First-principles data

GFN1-xTB (tight binding) predicts that Ga6NP4As in No. 156 (at 5 GPa) has a V/N of 19.9 Å³/atom.
HSE06+D3(BJ) predicts that C14H4Se12 in No. 2 has a computed energy gap of 1.65 eV.